Calculated properties

HSEsol run on Ir3Sc5 (P63/mcm) finished: density of electronic states g(E) within roughly 0.4 eV on either side of the Fermi level = 0.597 states/eV per atom